formula  symmetry  case  experimental value  theory  remark  energy of formation [eV/atom]
Ga5Al3N8  Cm, No. 8  Cm ordering, 58% unlike pairs  -  PET-MAD-S 1.6 (machine-learned potential)  -  -1.04
Sr2FeVO6  P4/mmm, No. 123  -  -  GGA-PBE  doubtful: it includes the strain energy of another functional's geometry  -2.39
BaPbZr2O6  Cmmm, No. 65  -  -  r2SCAN meta-GGA  doubtful: it includes the strain energy of another functional's geometry  -3.17
CoFePtNi9  P4mm, No. 99  -  -  GGA-PBEsol  doubtful: it includes the strain energy of another functional's geometry  -0.03
NiAs-type MoN  P63/mmc  -  MoN (phase not stated): formation enthalpy = -17 kcal/mol  MS2  doubtful: it includes the strain energy of another functional's geometry  -0.14
In4AlGaAs6  C222  -  -  GGA-PBE  -  -0.29
Pb3Sn  R3m, No. 160  -  -  SevenNet-l3i5 (machine-learned potential)  -  0.18
Rb2Mg2SbBi  P4mm, No. 99  -  -  PET-OMat-S (machine-learned potential)  -  -0.51
IrCu5  R-3m, No. 166  -  -  optB86b-vdW  doubtful: it includes the strain energy of another functional's geometry  0.40
La2MnSnO6  C2/m  -  -  AM05  doubtful: it includes the strain energy of another functional's geometry  -2.51
HfMoN2  P-3m1, No. 164  -  -  SevenNet-0 (machine-learned potential)  -  -0.96
GaBNP  P-6m2  -  -  PBE+D3  -  -0.13
TaTi2C2N  P-3m1, No. 164  -  -  GGA-PBEsol  -  -1.21
CsBa2Br5  I4/mcm, No. 140  -  -  r2SCAN meta-GGA  doubtful: it includes the strain energy of another functional's geometry  -2.50
GaN  P-6m2, No. 187  -  GaN (P63mc): formation enthalpy = -37.7 kcal/mol (N2 equilibrium pressure)  PBEsol+D3(BJ)  doubtful: it includes the strain energy of another functional's geometry  0.20
K2PbF4  I4/mmm  -  -  SCAN  doubtful: it includes the strain energy of another functional's geometry  -2.69
LaRhGe3  I4mm  -  -  rSCAN  doubtful: it includes the strain energy of another functional's geometry  -0.80
LaLuF6  P2/m, No. 10  -  -  PET-MAD-S 1.6 (machine-learned potential)  -  -4.36
Mg2SO  P4/mmm, No. 123  -  -  GGA-PBEsol  -  -1.77
Ba3GeS4  Pm-3m, No. 221  -  -  GGA-PBEsol  -  -1.52
ZnGe2O5  P-1  -  -  SevenNet-0 (machine-learned potential)  -  -1.59
PbSi4Ge5  Cm  -  -  GGA-PBEsol  -  0.11
Ti3WNi2Al6  P2/m, No. 10  -  -  GGA-PBE  -  -0.39
Pb6Se5Te  P3m1, No. 156  -  -  r2SCAN meta-GGA  -  -0.53
Ga2PAs  Pm, No. 6  -  -  GGA-PBEsol  -  -0.35
TlLi3H8N4  I-4  -  -  GGA-PBEsol  -  -0.43
Sr2IrPdO6  I4/m, No. 87  -  -  optB88-vdW  doubtful: it includes the strain energy of another functional's geometry  -1.87
CoAu2In3  P3m1  -  -  PET-OMat-S (machine-learned potential)  doubtful: it relaxed to a cell whose proportions differ from the given one's by over 8%  0.12
Pb2ZrHfO6  P4mm, No. 99  -  -  GGA-PBEsol  -  -2.61
YLuTa2O8  P2, No. 3  -  -  SCAN  -  -3.58
RuFe3N  C2, No. 5  -  -  GGA-PBEsol  doubtful: it includes the strain energy of another functional's geometry  0.16
GeGaSbTe4  -  sheet  -  GGA-PBE  -  -0.12